Computed values

Within HSE, ZrSi2N4 (R3m) is found to have a computed smallest direct gap of 3.315 eV.
Within LDA, IrPt2Fe (Pmmm) (remark: not the ground state) is found to have a density of states within about 0.2 eV of the Fermi level of 1.346 states/eV per atom, a mean Fermi velocity of 2.671 10⁵ m/s, a spin polarisation near the Fermi level of -0.13 % and a largest spin moment on one atom of 2.731 μB.
SnMoS4 (Cm) was studied in SCAN+rVV10, where its density of states within about 0.2 eV of the Fermi level equals 0.281 states/eV per atom.
HfTiTaPd (P4mm) was studied in SevenNet-0 (machine-learned potential) (remark: doubtful: it relaxed to a cell whose proportions differ from the given one's by over 8%), where its volume equals 18 Å³/atom.
Within GGA-PBEsol, Sc2N (R-3m) is found to have a bulk modulus of 103 GPa.
LaSc2NO2 (P-3m1) was studied in r²SCAN, where its volume equals 13 Å³/atom.
cesium tetrabromopalladate(II) (I4/mmm) was studied in HSE, where its lattice constant a equals 7.971 Å, its lattice constant c equals 9.773 Å, its density equals 3.700 g/cm³, its mean distance to the nearest neighbour equals 2.822 Å and its mean distance from Cs to its 8 nearest neighbours equals 3.748 Å.
BaCdIn3 (I-4m2) (uniaxial strain ε = +1% along [100]) was studied in PET-MAD-S 1.6 (machine-learned potential) (remark: without LO-TO splitting), where its highest zone-center phonon frequency equals 158 cm-1.